Simulation summary

[r2SCAN] Tl4CdV5O15Cl (P4): occupation n_6s per Tl atom = 1.9, mean energy of the filled thallium 6s states measured from the valence band edge = -2.36 eV, occupation n_6p per Tl atom = 0.5, mean energy of the filled thallium 6p states measured from the valence band edge = -2.61 eV, occupation n_4d per Cd atom = 9.9, mean energy of the filled cadmium 4d states measured from the valence band edge = -6.32 eV